Simulation summary

At the vdW-DF3-opt1 level, LaY5C3Se3 in #8 shows a mean atomic volume of 20.4 Å^3/atom.

At the r2SCAN level, ordered Ta0.5Nb0.5Co3 in #123 shows a mean atomic volume of 11.7 Å^3/atom.

At the SevenNet-l3i5 (machine-learned potential) level, Pt3SO3 in #167 shows a mean atomic volume of 14.3 Å^3/atom.

At the EAM (force field) level, TiCu5Ag3 in #44 shows a mean atomic volume of 14.7 Å^3/atom.

At the HSE06 level, CaBiO2I in #63 shows a mean atomic volume of 21.8 Å^3/atom.

At the HSE06 level, GaAl2PSb2 in #44 shows a mean atomic volume of 26.0 Å^3/atom.

At the r2SCAN level, ScAuZnIn in #216 shows a mean atomic volume of 18.5 Å^3/atom.

According to rev-vdW-DF2, MnPtSeS3 in #6 (remark: not the ground state; doubtful: it relaxed to a cell whose proportions differ from the given one's by over 8%) has a mean atomic volume of 18.5 Å^3/atom.